Calculated properties

Within r2SCAN meta-GGA, Bi2InGaO6 (P-6m2) (remark: doubtful: it includes the strain energy of another functional's geometry) is found to have a formation enthalpy of -1.56 eV atom⁻¹.

B1 MgTe (P3121 before optimization) was studied in PBE+D3, where its formation enthalpy equals -0.85 eV atom⁻¹. In experiments on MgTe (wurtzite (B4), P63mc), the formation enthalpy is -208 kJ/mol (298 K).